gaseous C3H11Si3 (SMILES [CH]1[SiH2]C[SiH2]C[SiH2]1) by ωB97M-V//ωB97X-D3(BJ) (remark: not checked against measurements) → adiabatic ionization energy (the cation is rearranged) 5.78 eV
hydroxylated monoclinic ZrO2(-111) facet bearing 4.5 bridging OH groups per square nanometer, reaction Ru(tmm)(CO)3 → Ru(tmm)(CO)2* + CO (Ru(tmm)(CO)3 = tricarbonyl(trimethylenemethane)ruthenium) at a full inhibitor layer of acetylacetone (enol) (bound by Hacac + OH* → C5H7O2* + H2O; 3.0 per nm²), 1.33 nm² supercell, gas pressure 10 Pa by transition-state theory on ωB97M-V//r2SCAN+rVV10 (remark: not checked against measurements; from a constrained structure, not a true saddle; with estimated vibrations) → log10 of the rate constant of the reaction from the adsorbed state in s⁻¹ (250 °C) -26.2
cleavage of the Ge–Sn bond by aqueous OH⁻ in the GeF3-SnH3 cluster model of GeSn, 3 added explicit waters, c(etchant) = 1 mol/L, along the associative path by LC-ωPBE-D3(BJ)/SMD//B3LYP-D4 (remark: this method missed its lab check) → Gibbs energy of the fourth transition state relative to the separated reactants (H transfer, 25 °C) 54.4 kJ/mol, Gibbs energy of the product complex relative to the separated reactants (25 °C) -53.2 kJ/mol
amorphous mixed oxide of indium, gallium and zinc in the atomic proportions 10:1:1, O atom (bonded to 2 In and 1 Ga; 2.65 Å from the defect) at interstitial H (charge -1; as H on metal; nearest metals In at 1.8 Å, In at 2.7 Å, In at 2.7 Å, In at 3.1 Å and In at 3.1 Å) by HSE06 on r2SCAN geometries (remark: such values missed their lab check; a learned potential made the glass; usually not the lowest form at this charge) → quadrupole coupling C_Q of ¹⁷O 5.07 MHz
an O vacancy near the interface of amorphous SiO2 on amorphous InGaZnO4, 3.1 Å into the amorphous InGaZnO4 from interface 2, at a site bonded to 1 Ga + 1 In + 1 Zn by TASK (remark: one site in one model; a metastable level in HSE06; the glass itself may hold the carrier; the same calculation in HSE06 missed its lab check) → transition level above valence band of amorphous InGaZnO4 (+1/0) 1.55 eV
the reaction H2O* + O* → 2 OH* on Mo(111) by rev-vdW-DF2 (remark: not checked against measurements) → reaction energy (each species adsorbed separately) -0.44 eV
amorphous Si3N4 with 4.3 NH2 and 4.3 NH per nm², reaction CF3C2H4SH → C3H4F3S* + H* (by S-H scission, opening one of the surface's Si-N bonds), 1.16 nm² cell by HSE06-D3(BJ)//r2SCAN+rVV10 (remark: not checked against measurements; its edge-sharing tetrahedra may be unusually reactive; one patch of a glass that a learned potential made; the slab has a lower form) → reaction energy (from the separated reactants to the adsorbed products) -0.61 eV
splitting of chemisorbed CHNH2 into adsorbed CNH2 and a hydrogen adatom on Si-terminated Mo3Si(110) by r2SCAN+rVV10//rev-vdW-DF2 (remark: the same calculation in rev-vdW-DF2 missed its lab check) → activation barrier from the adsorbed reactant 1.09 eV
the gas-phase dissociative ionization e⁻ + SiMe2(OSiMe3)2 → (CH3)2SiOSi(CH3)2OSi(CH3)3 + CH3⁺ + 2 e⁻, parent molecule: octamethyltrisiloxane by ωB97M-V//ωB97X-D3(BJ) (remark: not checked against measurements) → thermochemical threshold energy at 0 K 13.84 eV
unsupported (112) nanosheet comprising 8 cationic layers of t-Hf0.5Zr0.5O2 (P42/nmc), layered order with alternate Hf and Zr planes, 3.6 × 3.6 × 5.2 Å reference cell for indices, 2×1 in-plane repeat, no surface passivation by r2SCAN+rVV10 (remark: not checked against measurements; it may have no barrier to the lower form; only metastable) → surface stress along the cell's 10.12 Å edge (positive if tensile) -2.30 N/m, surface stress perpendicular to the cell's 10.12 Å edge (positive if tensile) 6.21 N/m, magnitude of the shear surface stress along the cell's 10.12 Å edge 0.01 N/m
bare TiN(100) surface, reaction MoCl5 → MoCl4* + Cl* at a full inhibitor layer of 1,2,4-triazole (bound by triazole → C2H2N3* + ½ H2; 5.6 per nm²), less one molecule per cell,, 1.78 nm² supercell, gas pressure 10 Pa by transition-state theory on optB88-vdW//r2SCAN+rVV10 (remark: not checked against measurements; from a constrained structure, not a true saddle; the product can fall back, so it assumes a further step that takes 1 s; with estimated vibrations) → log10 of the net rate per site in s⁻¹, ignoring competing reactions (250 °C) 4.1, log10 of the net rate per site in s⁻¹, ignoring competing reactions (400 °C) 3.9, log10 of the net rate per site in s⁻¹, ignoring competing reactions (550 °C) 1.0
a-HfO2 (6.7 OH/nm²), surface O atom (bonded to 3 Hf; 3.9 Å below the adsorbate-free surface's top heavy atom) beside intact adsorbed Zr(NMe2)4, coverage 0.84 × 10¹⁴ cm⁻² by r2SCAN+rVV10 (remark: one small patch, and a learned potential made the glass; at best metastable, as a reacted form is lower; a bond of the surface opens) → shortest bond length O-Hf 1.99 Å, longest bond length O-Hf 2.17 Å
Cl at the fcc Cu Σ5 (310)[001] symmetric tilt GB, Cu substitutional site, 1.1 Å off the boundary plane, 1 solute/0.81 nm² by r²SCAN (remark: this method missed its lab check) → segregation energy from a substitutional site in bulk Cu (negative if bound) -1.25 eV
B in place of one Si atom 5.3 Å below the Si-terminated ZrSi2(021) surface, axes c < a < b by RPBE on rescaled rev-vdW-DF2 geometries (remark: the same calculation in rev-vdW-DF2 missed its lab check on pure metals) → substitution energy (B taken from gaseous BH3 minus 3/2 H2, Si returned to solid Si) 1.02 eV
zinc-blende CSi, complex of the hydrogen interstitial and a carbon vacancy defect, 3C polytype, charge 0, spin 1/2, about C2v symmetry, nucleus: Si with 4 C at 1.87 to 1.89 Å, 3.0 Å from the atom with the most spin, mean of 4 alike by HSE06 → net spin on the atom (in its Voronoi cell) 0.009 electrons, net s spin on the atom (in its PAW sphere) 0.002 electrons, net p spin on the atom (in its PAW sphere) 0.003 electrons, net d spin on the atom (in its PAW sphere) 0.002 electrons
gas-phase dissociation Ga(allyl)2⁺ → Ga(allyl) + allyl⁺ by ωB97M-V//ωB97X-D3(BJ) (remark: not checked against measurements) → dissociation energy at 0 K 2.66 eV